Relaxed structures from a DFT study of O on C's site at the quadruple Shockley stacking fault (4,4) on (0001) in SiC (P63mc); 4H polytype

They can include metastable forms, forms that only their symmetry keeps from distorting, and reference structures, such as a clean host or a free molecule. Many lattices were held, and may come from another functional. Learned potentials proposed many of the starting structures, and made any amorphous part.

A periodic cell with the fault and a point defect at one site (143 C, 1 O and 144 Si atoms), relaxed in r2SCAN:
288
Lattice="9.2277 -5.3276 0 0 10.6552 0 0 0 30.1986" pbc="T T T"
Si 4.611 -2.655 0.007
Si 7.7 -2.664 0.007
Si 6.157 -0.002 0.007
Si 7.681 2.663 0.007
Si 0.006 5.32 0.007
Si 3.077 5.332 0.007
Si 6.147 5.32 0.007
Si 9.225 5.326 0.008
Si 1.543 8 0.007
Si 3.077 -0.054 0.071
Si 1.493 2.691 0.072
Si 4.661 2.691 0.073
C 4.616 -2.662 1.901
C 7.692 -2.665 1.901
C 0.002 0.001 1.904
C 3.077 -0.01 1.936
C 6.152 0 1.904
C 1.53 2.669 1.937
C 4.624 2.669 1.937
C 7.69 2.662 1.901
C 0.003 5.328 1.901
C 3.077 5.327 1.904
C 6.151 5.328 1.901
C 1.538 7.993 1.901
Si 6.153 -3.552 2.527
Si 9.22 -3.553 2.544
Si 4.621 -0.894 2.544
Si 7.693 -0.889 2.528
Si 6.161 1.774 2.545
Si 1.536 4.448 2.544
Si 4.617 4.448 2.545
Si 7.689 4.439 2.528
Si 0.001 7.104 2.527
Si 3.077 7.106 2.528
Si 1.533 9.761 2.544
Si 3.077 1.776 2.555
C 6.153 -3.552 4.414
C 9.226 -3.554 4.424
C 4.618 -0.889 4.424
C 7.692 -0.889 4.415
C 3.077 1.776 4.433
C 6.155 1.774 4.424
C 1.54 4.443 4.424
C 4.614 4.443 4.424
C 7.689 4.439 4.415
C 0.001 7.104 4.414
C 3.077 7.105 4.414
C 1.536 9.766 4.424
Si 3.077 -1.776 5.051
Si 6.155 -1.777 5.051
Si 1.536 0.887 5.057
Si 4.617 0.887 5.057
Si 7.693 0.886 5.051
Si 0.001 3.552 5.051
Si 3.077 3.554 5.057
Si 6.153 3.552 5.051
Si 9.226 3.551 5.051
Si 1.539 6.219 5.051
Si 4.614 6.219 5.052
Si 7.688 6.214 5.051
C 3.076 -1.775 6.941
C 6.154 -1.776 6.941
C 1.538 0.888 6.944
C 4.615 0.888 6.944
C 7.692 0.887 6.941
C 0.001 3.552 6.941
C 3.076 3.553 6.944
C 6.152 3.552 6.941
C 9.227 3.551 6.941
C 1.539 6.218 6.941
C 4.614 6.217 6.941
C 7.689 6.215 6.941
Si 6.152 -3.551 7.567
Si 1.538 -0.888 7.567
Si 4.615 -0.888 7.567
Si 7.691 -0.888 7.567
Si -0.001 1.776 7.567
Si 3.076 1.776 7.568
Si 6.153 1.776 7.567
Si 1.538 4.441 7.567
Si 4.615 4.441 7.567
Si 7.69 4.44 7.567
Si 0.001 7.104 7.567
Si 3.076 7.104 7.567
C 1.538 -0.888 9.45
C 4.614 -0.888 9.45
C 7.69 -0.888 9.45
C 0 1.776 9.45
C 6.153 1.776 9.45
C 1.538 4.44 9.45
C 4.614 4.44 9.45
C 7.69 4.44 9.45
C 3.076 7.104 9.45
C 6.152 -3.552 9.45
C 3.076 1.776 9.451
C 0 7.104 9.45
Si 4.614 -2.664 10.077
Si 7.69 -2.663 10.077
Si 0 0 10.077
Si 3.076 0 10.077
Si 6.152 0 10.077
Si 1.538 2.664 10.077
Si 4.614 2.664 10.077
Si 7.69 2.664 10.077
Si 0 5.328 10.077
Si 3.076 5.328 10.077
Si 6.152 5.328 10.077
Si 1.538 7.992 10.077
C 4.614 -2.664 11.961
C 7.69 -2.663 11.961
C 0 0 11.961
C 3.076 0 11.961
C 6.152 0 11.961
C 1.538 2.664 11.961
C 4.614 2.664 11.961
C 7.69 2.664 11.961
C 0 5.328 11.961
C 3.076 5.328 11.961
C 6.152 5.328 11.961
C 1.538 7.992 11.961
Si 7.69 -4.439 12.587
Si 3.076 -1.776 12.587
Si 6.152 -1.776 12.587
Si 1.538 0.888 12.587
Si 4.614 0.888 12.587
Si 7.69 0.888 12.587
Si 0 3.552 12.587
Si 3.076 3.552 12.587
Si 6.152 3.552 12.587
Si 1.538 6.216 12.587
Si 4.614 6.216 12.587
Si 0 8.88 12.587
C 7.689 -4.439 14.47
C 3.076 -1.776 14.47
C 6.152 -1.776 14.47
C 1.538 0.888 14.47
C 4.614 0.888 14.47
C 7.689 0.888 14.47
C 0 3.552 14.47
C 3.076 3.552 14.47
C 6.152 3.552 14.47
C 1.538 6.216 14.47
C 4.614 6.216 14.47
C 0 8.879 14.47
Si 6.152 -3.552 15.102
Si 1.538 -0.888 15.102
Si 4.613 -0.888 15.102
Si 7.689 -0.888 15.102
Si 0 1.776 15.102
Si 3.076 1.776 15.102
Si 6.152 1.776 15.102
Si 1.537 4.44 15.102
Si 4.614 4.44 15.102
Si 7.69 4.44 15.102
Si 0 7.104 15.102
Si 3.076 7.103 15.102
C 6.152 -3.552 16.991
C 1.538 -0.888 16.991
C 4.613 -0.888 16.991
C 7.689 -0.887 16.991
C 0 1.777 16.991
C 3.075 1.776 16.991
C 6.152 1.777 16.991
C 1.537 4.44 16.991
C 4.614 4.44 16.991
C 7.69 4.44 16.991
C 0 7.104 16.992
C 3.076 7.103 16.991
Si 7.69 -4.439 17.616
Si 3.076 -1.777 17.616
Si 6.151 -1.775 17.616
Si 9.227 -1.775 17.616
Si 1.537 0.888 17.616
Si 4.614 0.888 17.615
Si 7.689 0.888 17.616
Si 3.076 3.552 17.615
Si 6.152 3.552 17.616
Si 1.538 6.215 17.616
Si 4.613 6.215 17.616
Si 0 8.88 17.616
C 7.69 -4.439 19.5
C 6.151 -1.775 19.5
C 9.226 -1.775 19.499
C 1.537 0.888 19.499
C 4.614 0.888 19.499
C 7.688 0.889 19.5
C 3.076 3.553 19.499
C 6.153 3.553 19.499
C 1.538 6.215 19.5
C 4.614 6.214 19.5
C 0.001 8.88 19.5
C 3.076 8.878 19.499
Si 7.688 -2.663 20.126
Si 0 0 20.127
Si 3.076 0 20.124
Si 6.151 0 20.127
Si 9.226 0.001 20.126
Si 1.537 2.664 20.124
Si 4.614 2.664 20.124
Si 7.691 2.665 20.126
Si 3.076 5.327 20.127
Si 6.153 5.329 20.126
Si 1.538 7.989 20.126
Si 4.614 7.99 20.126
C 7.687 -2.662 22.011
C 0.001 0.001 22.013
C 3.076 -0.002 22.006
C 6.151 0.001 22.014
C 9.224 0.002 22.011
C 1.536 2.665 22.006
C 4.616 2.665 22.006
C 7.693 2.666 22.011
C 3.076 5.326 22.014
C 6.155 5.329 22.011
C 1.538 7.988 22.011
C 4.614 7.988 22.011
Si 6.152 -3.552 22.638
Si 9.225 -3.547 22.632
Si 4.61 -0.892 22.632
Si 7.689 -0.887 22.641
Si 3.076 1.776 22.62
Si 6.154 1.781 22.633
Si 1.532 4.439 22.632
Si 4.62 4.439 22.633
Si 7.691 4.44 22.64
Si 0 7.104 22.638
Si 3.076 7.102 22.641
Si 1.541 9.763 22.632
C 6.152 -3.552 24.529
C 9.223 -3.545 24.516
C 4.611 -0.896 24.516
C 7.687 -0.886 24.532
C 3.076 1.776 24.506
C 6.157 1.782 24.516
C 1.53 4.441 24.516
C 4.622 4.441 24.516
C 7.693 4.441 24.532
C 0 7.104 24.529
C 3.076 7.1 24.532
C 1.541 9.759 24.516
Si 1.529 0.882 25.124
Si 4.624 0.882 25.125
Si 3.076 3.563 25.125
Si 7.692 -4.437 25.159
Si 3.076 -1.777 25.154
Si 6.149 -1.775 25.159
Si 7.688 0.89 25.159
Si -0.001 3.552 25.154
Si 6.153 3.552 25.154
Si 1.537 6.212 25.159
Si 4.615 6.212 25.159
Si 0.004 8.88 25.159
C 1.518 0.876 27.006
C 4.634 0.877 27.006
C 3.077 3.574 27.007
C 7.692 -4.437 27.059
C 3.077 -1.773 27.057
C 6.15 -1.776 27.059
C 7.689 0.891 27.059
C 0.003 3.55 27.057
C 6.15 3.55 27.057
C 1.537 6.213 27.059
C 4.617 6.213 27.059
C 0.004 8.879 27.059
Si 3.076 1.775 27.484
Si 6.153 -3.552 27.679
Si 1.54 -0.877 27.672
Si 4.614 -0.877 27.672
Si 7.689 -0.887 27.677
Si 0.011 1.771 27.672
Si 6.142 1.771 27.672
Si 1.548 4.433 27.672
Si 4.605 4.433 27.672
Si 7.692 4.441 27.677
Si 0.001 7.103 27.679
Si 3.077 7.101 27.677
C 6.153 -3.552 29.572
C 1.549 -0.859 29.573
C 4.605 -0.86 29.573
C 7.693 -0.889 29.571
C 0.031 1.771 29.573
C 6.122 1.771 29.573
C 1.558 4.417 29.573
C 4.596 4.416 29.573
C 7.688 4.438 29.571
C 0.001 7.104 29.572
C 3.077 7.106 29.571
O 3.078 1.777 30.027

A periodic cell with the fault and a point defect at one site (143 C, 1 O and 144 Si atoms), relaxed in r2SCAN:
288
Lattice="9.2277 -5.3276 0 0 10.6552 0 0 0 30.1986" pbc="T T T"
Si 9.218 -5.303 0.006
Si 7.665 -2.659 0.014
Si 3.103 -0.053 -0.003
Si 6.158 -0.003 -0.001
Si 9.21 0.021 0.015
Si 4.668 2.667 -0.001
Si 7.695 2.68 0.008
Si 3.05 5.326 0.006
Si 6.14 5.323 0.009
Si 1.536 8.006 0.009
Si 4.604 7.978 0.008
Si 1.379 2.761 0.098
C 9.209 -5.308 1.9
C 7.658 -2.654 1.905
C 3.062 0.033 1.868
C 6.138 0.009 1.894
C 9.204 0.024 1.906
C 4.579 2.66 1.869
C 7.669 2.679 1.901
C 3.05 5.335 1.9
C 6.129 5.335 1.899
C 1.521 8.008 1.899
C 4.591 8.003 1.901
C 1.476 2.7 1.968
Si 1.518 -0.869 2.515
Si 4.601 -0.873 2.519
Si 7.674 -0.878 2.528
Si 3.033 1.801 2.518
Si 6.134 1.781 2.52
Si 9.208 1.794 2.53
Si 4.588 4.449 2.515
Si 7.671 4.453 2.526
Si 3.055 7.114 2.526
Si 6.127 7.113 2.53
Si 9.187 -3.533 2.552
Si 1.502 4.467 2.552
C 9.201 -3.546 4.432
C 1.525 -0.873 4.404
C 4.596 -0.875 4.406
C 7.672 -0.877 4.414
C 3.058 1.786 4.41
C 6.132 1.786 4.406
C 9.211 1.791 4.416
C 4.595 4.444 4.404
C 1.521 4.461 4.432
C 7.672 4.451 4.412
C 3.058 7.114 4.412
C 6.131 7.111 4.416
Si 3.06 -1.765 5.04
Si 6.134 -1.766 5.043
Si 1.52 0.899 5.046
Si 4.595 0.899 5.042
Si 7.673 0.899 5.043
Si 3.058 3.562 5.046
Si 6.135 3.56 5.04
Si 9.212 3.566 5.042
Si 4.594 6.223 5.042
Si 9.21 -1.765 5.05
Si 1.521 6.232 5.054
Si 7.668 6.223 5.054
C 3.063 -1.767 6.934
C 6.137 -1.768 6.936
C 9.213 -1.767 6.942
C 1.525 0.896 6.938
C 4.601 0.896 6.935
C 7.676 0.898 6.936
C 3.062 3.56 6.938
C 6.138 3.559 6.934
C 9.215 3.563 6.936
C 1.524 6.228 6.943
C 4.598 6.222 6.936
C 7.672 6.223 6.944
Si 9.214 -3.544 7.564
Si 1.525 -0.879 7.562
Si 4.601 -0.88 7.561
Si 7.675 -0.879 7.563
Si 3.063 1.784 7.562
Si 6.138 1.784 7.561
Si 9.214 1.786 7.563
Si 1.525 4.449 7.564
Si 4.6 4.447 7.562
Si 7.676 4.447 7.563
Si 3.063 7.113 7.563
Si 6.136 7.111 7.563
C 6.141 -3.545 9.45
C 1.528 -0.882 9.449
C 4.603 -0.882 9.449
C 7.679 -0.881 9.449
C 3.066 1.782 9.449
C 6.141 1.782 9.449
C 9.217 1.783 9.45
C 4.604 4.446 9.449
C 7.679 4.445 9.45
C 3.067 7.11 9.45
C 9.217 -3.546 9.45
C 1.528 4.446 9.45
Si 9.218 -5.322 10.076
Si 4.604 -2.657 10.077
Si 7.68 -2.658 10.076
Si 3.066 0.006 10.076
Si 6.142 0.006 10.076
Si 9.218 0.006 10.076
Si 1.528 2.669 10.076
Si 4.604 2.669 10.076
Si 7.68 2.669 10.077
Si 3.067 5.333 10.076
Si 6.142 5.333 10.076
Si 1.529 7.997 10.076
C 9.222 -5.324 11.964
C 4.608 -2.66 11.964
C 7.684 -2.66 11.964
C 3.07 0.004 11.964
C 6.146 0.004 11.964
C 9.222 0.004 11.964
C 1.532 2.667 11.964
C 4.608 2.668 11.964
C 7.684 2.667 11.964
C 3.07 5.331 11.964
C 6.146 5.331 11.964
C 1.532 7.995 11.964
Si 7.685 -4.437 12.59
Si 3.071 -1.773 12.59
Si 6.147 -1.772 12.59
Si 9.222 -1.773 12.59
Si 1.533 0.891 12.59
Si 4.608 0.891 12.59
Si 7.685 0.891 12.59
Si 3.07 3.555 12.59
Si 6.146 3.555 12.59
Si 9.223 3.555 12.59
Si 1.533 6.219 12.59
Si 4.609 6.219 12.59
C 7.688 -4.439 14.477
C 3.074 -1.775 14.477
C 6.15 -1.775 14.477
C 9.226 -1.775 14.477
C 1.536 0.889 14.477
C 4.612 0.889 14.477
C 7.688 0.889 14.477
C 3.074 3.553 14.477
C 6.15 3.553 14.477
C 9.226 3.553 14.477
C 1.536 6.217 14.477
C 4.612 6.217 14.477
Si 6.151 -3.551 15.108
Si 9.226 -3.551 15.108
Si 1.537 -0.887 15.108
Si 4.613 -0.887 15.108
Si 7.689 -0.887 15.108
Si 3.075 1.777 15.108
Si 6.151 1.777 15.108
Si 9.227 1.777 15.108
Si 1.536 4.441 15.108
Si 4.613 4.44 15.108
Si 7.689 4.44 15.108
Si 3.075 7.105 15.108
C 6.154 -3.553 17
C 1.541 -0.889 17
C 4.617 -0.889 17
C 7.692 -0.889 17
C 0.002 1.775 17.001
C 3.078 1.775 17.001
C 6.155 1.774 17
C 1.54 4.438 17.001
C 4.616 4.438 17
C 7.692 4.438 17
C 0.003 7.103 17
C 3.078 7.102 17
Si 7.693 -4.442 17.626
Si 3.079 -1.777 17.624
Si 6.155 -1.778 17.625
Si 1.541 0.886 17.625
Si 4.617 0.886 17.625
Si 7.693 0.886 17.625
Si 0.003 3.55 17.625
Si 3.079 3.55 17.625
Si 6.155 3.55 17.624
Si 1.541 6.214 17.625
Si 4.617 6.213 17.625
Si 0.003 8.878 17.625
C 7.696 -4.443 19.513
C 3.082 -1.779 19.511
C 6.159 -1.78 19.512
C 1.544 0.885 19.513
C 4.62 0.884 19.512
C 7.697 0.884 19.512
C 0.006 3.548 19.513
C 3.082 3.548 19.512
C 6.158 3.548 19.511
C 1.544 6.213 19.513
C 4.62 6.211 19.512
C 0.007 8.877 19.511
Si 7.697 -2.668 20.14
Si 0.007 -0.003 20.14
Si 3.083 -0.004 20.138
Si 6.159 -0.004 20.137
Si 1.545 2.66 20.14
Si 4.621 2.66 20.138
Si 7.698 2.661 20.137
Si 0.007 5.324 20.14
Si 3.082 5.324 20.14
Si 6.158 5.323 20.139
Si 1.545 7.989 20.139
Si 4.621 7.986 20.137
C 7.7 -2.67 22.028
C 0.01 -0.004 22.028
C 3.086 -0.006 22.025
C 6.163 -0.006 22.024
C 1.548 2.658 22.028
C 4.624 2.658 22.025
C 7.702 2.66 22.023
C 0.011 5.322 22.028
C 3.085 5.322 22.028
C 6.16 5.321 22.027
C 1.548 7.988 22.027
C 4.624 7.983 22.022
Si 4.625 -0.898 22.646
Si 3.087 1.77 22.649
Si 6.166 1.772 22.646
Si 1.549 -0.892 22.654
Si 7.701 -0.894 22.653
Si 0.011 1.77 22.657
Si 1.549 4.433 22.657
Si 4.623 4.433 22.655
Si 7.7 4.434 22.653
Si 0.011 7.099 22.651
Si 3.086 7.098 22.652
Si 6.162 7.096 22.651
C 1.551 -0.891 24.545
C 4.628 -0.903 24.529
C 7.704 -0.896 24.54
C 0.015 1.769 24.548
C 3.093 1.766 24.539
C 6.172 1.771 24.529
C 1.552 4.43 24.548
C 4.624 4.43 24.545
C 7.702 4.434 24.54
C 0.015 7.099 24.538
C 3.087 7.096 24.54
C 6.164 7.093 24.538
Si 4.643 0.872 25.145
Si 7.702 -4.446 25.175
Si 3.089 -1.784 25.169
Si 6.167 -1.787 25.167
Si 1.555 0.884 25.177
Si 7.707 0.881 25.167
Si 0.012 3.545 25.179
Si 3.088 3.539 25.177
Si 6.166 3.545 25.17
Si 1.55 6.209 25.175
Si 4.625 6.209 25.172
Si 0.012 8.874 25.172
C 4.656 0.864 27.024
C 7.703 -4.444 27.065
C 3.087 -1.782 27.063
C 6.168 -1.79 27.058
C 1.567 0.89 27.092
C 7.711 0.882 27.059
C 0.012 3.545 27.07
C 3.089 3.526 27.093
C 6.163 3.545 27.063
C 1.549 6.208 27.065
C 4.621 6.207 27.064
C 0.011 8.878 27.064
Si 3.136 1.741 27.609
Si 4.637 -0.906 27.678
Si 7.699 -0.893 27.691
Si 0.007 1.775 27.708
Si 6.179 1.766 27.679
Si 1.542 4.436 27.708
Si 4.624 4.436 27.686
Si 7.7 4.44 27.692
Si 0.012 7.102 27.692
Si 3.082 7.095 27.692
Si 6.16 7.094 27.693
Si 1.546 9.761 27.686
O 3.498 1.527 29.363
C 9.171 -3.543 29.58
C 1.548 -0.854 29.568
C 4.628 -0.911 29.567
C 7.684 -0.884 29.573
C 6.177 1.777 29.568
C 9.223 1.804 29.576
C 4.59 4.415 29.568
C 7.684 4.448 29.576
C 1.501 4.491 29.579
C 3.066 7.106 29.576
C 6.126 7.094 29.576

A periodic cell with the fault and a point defect at one site (143 C, 1 O and 144 Si atoms), relaxed in r2SCAN:
288
Lattice="9.2277 -5.3276 0 0 10.6552 0 0 0 30.1986" pbc="T T T"
Si 7.746 -2.648 0.011
Si 0.021 0.018 0.009
Si 6.131 0.017 0.009
Si 9.209 0.021 0.013
Si 7.634 2.68 0.011
Si 6.171 5.348 0.013
Si 3.076 5.367 0.01
Si 1.508 7.971 0.007
Si 4.645 7.971 0.007
Si 1.688 2.796 0.109
Si 4.462 2.794 0.107
C 3.076 0.044 1.825
C 4.616 -2.646 1.899
C 7.696 -2.643 1.904
C 0 0.024 1.902
C 6.151 0.024 1.901
C 9.224 0.025 1.907
C 7.684 2.685 1.904
C 3.076 5.349 1.907
C 6.155 5.352 1.906
C 1.535 8.009 1.899
C 1.524 2.704 1.972
C 4.626 2.703 1.971
Si 6.157 -3.53 2.529
Si 9.223 -3.529 2.543
Si 1.538 -0.862 2.507
Si 4.614 -0.861 2.507
Si 7.69 -0.867 2.528
Si 3.076 1.81 2.534
Si 6.156 1.799 2.543
Si 9.222 1.798 2.529
Si 7.689 4.461 2.528
Si 3.076 7.124 2.528
Si 1.533 4.476 2.553
Si 4.618 4.476 2.553
C 6.152 -3.532 4.416
C 9.223 -3.538 4.427
C 1.544 -0.866 4.4
C 4.608 -0.866 4.4
C 7.69 -0.87 4.415
C 3.076 1.785 4.421
C 6.156 1.79 4.426
C 1.538 4.466 4.432
C 4.614 4.466 4.432
C 7.69 4.458 4.415
C 0 7.123 4.416
C 3.076 7.124 4.415
Si 3.076 -1.756 5.041
Si 6.15 -1.756 5.041
Si 1.537 0.904 5.049
Si 4.615 0.904 5.049
Si 0.002 8.899 5.041
Si 7.687 -4.423 5.052
Si 9.226 -1.759 5.051
Si 7.692 0.905 5.052
Si 3.076 3.568 5.051
Si 6.153 3.568 5.051
Si 1.539 6.239 5.054
Si 4.613 6.239 5.054
C 7.687 -4.426 6.943
C 3.076 -1.76 6.935
C 6.15 -1.76 6.936
C 9.227 -1.762 6.942
C 1.537 0.9 6.941
C 4.615 0.9 6.941
C 7.693 0.902 6.943
C 3.076 3.564 6.942
C 6.153 3.565 6.942
C 1.539 6.233 6.944
C 4.613 6.232 6.944
C 0.002 8.895 6.936
Si 6.151 -3.536 7.565
Si 9.227 -3.539 7.565
Si 1.538 -0.874 7.564
Si 4.614 -0.874 7.564
Si 7.689 -0.874 7.565
Si 3.076 1.788 7.565
Si 6.153 1.788 7.565
Si 1.538 4.454 7.565
Si 4.614 4.453 7.565
Si 7.69 4.453 7.565
Si 0.001 7.119 7.565
Si 3.076 7.12 7.566
C 6.152 -3.541 9.451
C 1.538 -0.878 9.45
C 4.614 -0.879 9.45
C 7.689 -0.878 9.451
C 0 1.786 9.451
C 3.076 1.785 9.451
C 6.152 1.786 9.451
C 1.538 4.45 9.451
C 4.614 4.45 9.451
C 7.69 4.449 9.451
C 0 7.114 9.452
C 3.076 7.115 9.452
Si 4.614 -2.654 10.078
Si 7.69 -2.655 10.078
Si 0 0.009 10.077
Si 3.076 0.009 10.077
Si 6.151 0.009 10.077
Si 1.538 2.673 10.077
Si 4.614 2.673 10.077
Si 7.69 2.673 10.078
Si 0 5.337 10.077
Si 3.076 5.337 10.077
Si 6.152 5.337 10.076
Si 1.538 8.001 10.078
C 4.614 -2.659 11.965
C 7.69 -2.659 11.965
C 0 0.005 11.964
C 3.076 0.005 11.964
C 6.152 0.005 11.964
C 1.538 2.669 11.964
C 4.614 2.669 11.964
C 7.69 2.669 11.964
C 0 5.333 11.964
C 3.076 5.333 11.964
C 6.152 5.333 11.964
C 1.538 7.997 11.965
Si 7.69 -4.435 12.589
Si 3.076 -1.772 12.59
Si 6.152 -1.772 12.59
Si 1.538 0.892 12.589
Si 4.614 0.892 12.589
Si 7.69 0.892 12.589
Si 0 3.556 12.589
Si 3.076 3.556 12.589
Si 6.152 3.556 12.589
Si 1.538 6.22 12.589
Si 4.614 6.22 12.589
Si 0 8.884 12.59
C 7.69 -4.44 14.476
C 3.076 -1.776 14.476
C 6.152 -1.776 14.476
C 1.538 0.888 14.476
C 4.614 0.888 14.476
C 7.69 0.888 14.476
C 0 3.552 14.476
C 3.076 3.552 14.476
C 6.152 3.552 14.476
C 1.538 6.216 14.476
C 4.614 6.215 14.476
C 0 8.879 14.476
Si 6.152 -3.553 15.106
Si 1.538 -0.888 15.106
Si 4.614 -0.889 15.106
Si 7.69 -0.889 15.106
Si 0 1.775 15.106
Si 3.076 1.775 15.106
Si 6.152 1.775 15.106
Si 1.538 4.439 15.106
Si 4.614 4.439 15.106
Si 7.69 4.439 15.106
Si 0 7.103 15.106
Si 3.076 7.102 15.106
C 4.614 -0.893 16.997
C 7.69 -0.893 16.998
C 0 1.771 16.998
C 3.076 1.771 16.998
C 6.153 1.771 16.998
C 1.538 4.434 16.998
C 4.614 4.434 16.998
C 7.69 4.435 16.998
C 0.001 7.098 16.998
C 3.076 7.098 16.998
C 6.152 7.098 16.998
C 1.539 9.763 16.997
Si 6.152 -1.781 17.621
Si 1.538 0.883 17.622
Si 4.615 0.883 17.622
Si 7.691 0.882 17.622
Si 0 3.546 17.622
Si 3.076 3.546 17.622
Si 6.153 3.546 17.622
Si 1.539 6.209 17.622
Si 4.614 6.209 17.622
Si 7.689 6.21 17.622
Si 0.001 8.874 17.621
Si 3.076 8.873 17.621
C 6.151 -1.785 19.507
C 1.538 0.879 19.508
C 4.615 0.879 19.508
C 7.692 0.879 19.509
C 0 3.542 19.509
C 3.076 3.542 19.508
C 6.153 3.542 19.509
C 1.539 6.204 19.509
C 4.614 6.204 19.508
C 7.689 6.206 19.509
C 0.002 8.87 19.507
C 3.077 8.869 19.507
Si 7.688 -2.673 20.134
Si 3.077 -0.01 20.132
Si 6.153 -0.01 20.133
Si 1.538 2.654 20.134
Si 4.615 2.654 20.134
Si 7.693 2.655 20.134
Si 0.002 5.316 20.137
Si 3.076 5.316 20.136
Si 6.151 5.316 20.137
Si 1.539 7.979 20.133
Si 4.614 7.979 20.133
Si 0 10.645 20.133
C 7.687 -2.676 22.02
C 3.077 -0.015 22.018
C 6.154 -0.013 22.02
C 1.538 2.651 22.022
C 4.615 2.65 22.021
C 7.695 2.651 22.019
C 0.003 5.311 22.026
C 3.077 5.312 22.025
C 6.15 5.311 22.026
C 1.539 7.973 22.018
C 4.615 7.973 22.018
C -0.001 10.642 22.019
Si 9.224 -3.563 22.641
Si 4.616 -0.908 22.638
Si 7.691 -0.902 22.649
Si 3.077 1.761 22.643
Si 6.158 1.765 22.641
Si 7.69 4.426 22.649
Si 0.002 7.087 22.649
Si 3.077 7.087 22.648
Si 6.152 7.087 22.649
Si 1.537 9.748 22.638
Si 1.541 4.423 22.655
Si 4.612 4.423 22.655
C 9.221 -3.563 24.522
C 4.619 -0.916 24.519
C 7.692 -0.904 24.537
C 3.077 1.751 24.53
C 6.16 1.765 24.522
C 1.544 4.419 24.549
C 4.609 4.419 24.549
C 7.689 4.424 24.537
C 0.001 7.081 24.537
C 3.077 7.084 24.535
C 6.153 7.081 24.537
C 1.535 9.74 24.519
Si 1.52 0.858 25.129
Si 4.634 0.858 25.128
Si 6.157 -1.799 25.162
Si 7.687 0.873 25.172
Si 0.001 3.536 25.173
Si 3.077 3.521 25.183
Si 6.152 3.536 25.172
Si 9.224 3.529 25.162
Si 1.54 6.198 25.174
Si 4.614 6.198 25.174
Si 7.694 6.2 25.172
Si 3.077 8.861 25.157
C 1.508 0.842 26.999
C 4.646 0.842 26.998
C 6.163 -1.803 27.052
C 7.675 0.877 27.07
C 0.004 3.542 27.066
C 3.077 3.481 27.116
C 6.149 3.542 27.066
C 9.218 3.525 27.052
C 1.54 6.198 27.067
C 4.613 6.198 27.067
C 7.706 6.205 27.07
C 3.076 8.863 27.051
Si 3.077 1.641 27.538
Si 4.63 -0.922 27.665
Si 7.689 -0.898 27.691
Si 0.027 1.771 27.697
Si 6.126 1.771 27.697
Si 9.215 1.757 27.691
Si 1.537 4.424 27.707
Si 4.616 4.424 27.707
Si 7.692 4.43 27.691
Si 3.077 7.092 27.69
Si 6.166 7.085 27.691
Si 1.523 9.733 27.665
O 3.082 1.207 29.155
C 6.199 -3.547 29.576
C 4.645 -0.941 29.557
C 7.684 -0.873 29.577
C 0.119 1.806 29.591
C 6.034 1.806 29.591
C 9.181 1.781 29.576
C 1.527 4.51 29.581
C 4.625 4.508 29.581
C 7.695 4.455 29.577
C 3.076 7.124 29.576
C 1.507 9.715 29.557
Si 3.077 -0.156 30.13
